wurtzite AlN (P63mc), Hf on Al's site next to a vacancy of Al, charge 0, spin 1, about Cs symmetry, nucleus: N with 3 Al at 1.87 to 1.89 Å, with the most spin, mean of 2 alike
functional: DD-PBE0 on HSE06 geometries
isotropic hyperfine parameter A_iso of ¹⁴N: 14.1 MHz
¹⁴N anisotropic hyperfine constant b (A∥ = a + 2b): 18.9 MHz
¹⁴N quadrupole coupling constant e²qQ/h: 5.58 MHz
atomic spin population (Voronoi partitioning): 0.840 electrons